Calculated properties

Compound, Space group, Theory, Volume [Å³/atom]
TiHf₂O₆, Pbcn, r2SCAN, 11.4
BeSiSe₃, Cc, r2SCAN, 22.0
YPdGeSi, Cmcm, r²SCAN+rVV10, 18.5
Al₇Ni₁₂, R-3, r2SCAN, 11.4
TiZnN₂, Pna2₁, r²SCAN+rVV10, 11.9
PdNa₂S₂, Cmc2₁, PBEsol, 19.7
TaLiCs₂O₄, Pca2₁, r²SCANh, 19.4
MoWSe₂S₂, P-6m2, r²SCAN+rVV10, 19.3